{"compound": "MoVS3Se", "space_group": "P3m1", "method": "SCAN+rVV10", "E_form [eV/atom]": -0.97}
{"compound": "Hg3Zn4Se7", "space_group": "R3", "method": "HSE06", "E_form [eV/atom]": -0.63}
{"compound": "RaPbSO6", "space_group": "P312", "method": "PBEsol", "E_form [eV/atom]": -1.38}
{"compound": "InGaS2", "space_group": "P21/m", "method": "MACE-MPA-0 (machine-learned potential)", "E_form [eV/atom]": -0.50}
{"compound": "CsMgCuSe2", "space_group": "Cmme", "method": "rev-vdW-DF2", "remark": "doubtful: it includes the strain energy of another functional's geometry", "E_form [eV/atom]": -0.98}
{"compound": "ScZr2ZnCu2Al3", "space_group": "Amm2", "method": "PET-OMAD-S (machine-learned potential)", "E_form [eV/atom]": -0.40}
{"compound": "SrPdCu4", "space_group": "P-6m2", "method": "r2SCAN", "E_form [eV/atom]": -0.20}
{"compound": "YFCl2", "space_group": "C2/c", "method": "r2SCAN", "E_form [eV/atom]": -3.25}
{"compound": "Co3NiSi4", "space_group": "R3", "method": "LDA", "E_form [eV/atom]": -0.72}
{"compound": "NbPt2Ni", "space_group": "I-4m2", "method": "HSE06", "E_form [eV/atom]": -0.64}
{"compound": "La4IrIn3", "space_group": "Pmm2", "method": "MACE-MPA-0 (machine-learned potential)", "remark": "doubtful: it relaxed to a cell whose proportions differ from the given one's by over 8%", "E_form [eV/atom]": -0.52}
{"compound": "Co5NiAl2", "space_group": "I4/mmm", "method": "r2SCAN", "E_form [eV/atom]": -0.22}
{"compound": "AgHg2BSe4", "space_group": "Pmn21", "method": "PET-MAD-S 1.6 (machine-learned potential)", "E_form [eV/atom]": -0.20}
{"compound": "Na2Cd2SSe2", "space_group": "C2/m", "method": "optB88-vdW", "E_form [eV/atom]": -0.91}
{"compound": "Ta3Nb3C4", "space_group": "Amm2", "method": "PBEsol", "E_form [eV/atom]": -0.25}
{"compound": "NbVMoO8", "space_group": "Cm", "method": "PBEsol", "E_form [eV/atom]": -2.30}